Compound & Space group & Case & Theory & Result \\
\hline
tetragonal Ba2TiMnO6 & P4/mmm, No. 123 & keeping the Ba2ZrMnO6 lattice & BLYP & total density of states (TDOS) at E_F 0.196 states/eV per atom; spin polarisation of the electronic states near the Fermi level 57.92 %; highest spin moment of any atom 2.752 Bohr magnetons \\
Si7C & P3m1 & -0.8% uniaxial strain along [11-20] & PBE & total density of states (TDOS) at E_F 0.091 states/eV per atom; energy relative to the unstrained structure 0.509 meV/atom; longitudinal stress in uniaxial tension (+) or compression (−) -1.112 GPa \\